Within PBEsol, trigonal Cd<sub>2</sub>Hg<sub>4</sub>STe<sub>5</sub> (P3m1, No. 156) ([1-100] axis strained uniaxially by +1%) is found to have an elastic strain energy of 0.292 meV atom⁻¹ and a uniaxial normal stress (compression negative) of 0.331 GPa.
Within MACE-MPA-0 (machine-learned potential), Pd7Cd (Fm-3m) (+2.4% uniaxial strain along [110], other dimensions held) is found to have an elastic strain energy of 5.527 meV atom⁻¹ and a uniaxial normal stress (compression negative) of 4.410 GPa.
Within PBEsol, cubic Ni<sub>3</sub>RuSi<sub>8</sub> (Pm-3m, No. 221) (+2.4% biaxial strain parallel to (001)) (remark: doubtful) is found to have an elastic strain energy of 6.992 meV atom⁻¹.
rhombohedral Al<sub>2</sub>B<sub>2</sub>GaSb<sub>5</sub> (R3m, No. 160) ([0001] axis strained uniaxially by -1.5%) was studied in PBEsol, where its elastic strain energy equals 2.270 meV atom⁻¹ and its uniaxial normal stress (compression negative) equals -1.993 GPa.
Within PBEsol, tetragonal zircon BiO<sub>4</sub>V (I4<sub>1</sub>/amd, No. 141) (uniaxial [100] strain of +1.6%, laterally clamped) is found to have an elastic strain energy of 2.099 meV atom⁻¹ and a uniaxial normal stress (compression negative) of 2.840 GPa.
orthorhombic BeHgMgS<sub>3</sub> (Imm2, No. 44) (-1.5% biaxial strain parallel to (001)) was studied in PET-OMAD-S (machine-learned potential), where its elastic strain energy equals 2.146 meV atom⁻¹ and its mean in-plane stress σ<sub>∥</sub> (positive = tensile) equals -1.145 GPa.
Zn3HgW2O8 (P1) (+2.4% uniaxial strain along [001]) was studied in PBEsol, where its elastic strain energy equals 1.384 meV atom⁻¹ and its uniaxial normal stress (compression negative) equals 1.308 GPa.
LiNbO3-type MgO<sub>3</sub>Ti (R3c, No. 161) (-1% biaxial strain parallel to (10-10)) was studied in LDA, where its elastic strain energy equals 2.066 meV atom⁻¹ and its mean in-plane stress σ<sub>∥</sub> (positive = tensile) equals -3.368 GPa.
Within r²SCAN, CsAlSeS (Ama2) (+1% uniaxial strain along [001]) is found to have an elastic strain energy of 0.121 meV atom⁻¹ and a uniaxial normal stress (compression negative) of 0.107 GPa.
Within PET-MAD-S 1.6 (machine-learned potential), tetragonal S<sub>4</sub>Sc<sub>3</sub> (I4/mmm, No. 139) (-1.6% biaxial strain parallel to (100)) is found to have an elastic strain energy of 6.966 meV atom⁻¹ and a mean in-plane stress σ<sub>∥</sub> (positive = tensile) of -3.644 GPa.
tetragonal AgAl<sub>2</sub>CuTe<sub>4</sub> (I-4, No. 82) (+1% biaxial strain parallel to (100)) was studied in PET-OMAD-S (machine-learned potential), where its elastic strain energy equals 0.987 meV atom⁻¹ and its mean in-plane stress σ<sub>∥</sub> (positive = tensile) equals 0.545 GPa.
Within LDA, trigonal Ga<sub>6</sub>SSe<sub>5</sub> (P3m1, No. 156) ([1-100] axis strained uniaxially by +2.4%) is found to have an elastic strain energy of 3.493 meV atom⁻¹ and a uniaxial normal stress (compression negative) of 2.134 GPa.
Within PBEsol, monoclinic Ag<sub>2</sub>Br<sub>6</sub>PbSn (Cm, No. 8) (+2% biaxial strain parallel to (001)) is found to have an elastic strain energy of 1.693 meV atom⁻¹ and a mean in-plane stress σ<sub>∥</sub> (positive = tensile) of 0.357 GPa.
Si-III (uniaxial [111] strain of +2.4%, laterally clamped) was studied in GFN1-xTB (tight binding), where its elastic strain energy equals 4.167 meV atom⁻¹ and its uniaxial normal stress (compression negative) equals 2.679 GPa.
Within LDA, CaC2-type BaO<sub>2</sub> ([001] axis strained uniaxially by +1.5%) is found to have an elastic strain energy of 1.601 meV atom⁻¹ and a uniaxial normal stress (compression negative) of 2.323 GPa.
NbCoNiAl (F-43m) (+1% uniaxial strain along [111]) was studied in SevenNet-l3i5 (machine-learned potential), where its elastic strain energy equals -0.922 meV atom⁻¹ and its uniaxial normal stress (compression negative) equals -0.269 GPa.